ordered Cd0.25Zn0.75O (P-4m2, tetragonal) was studied in DFT-LDA, where its formation energy from the elements equals -1.6 eV/atom.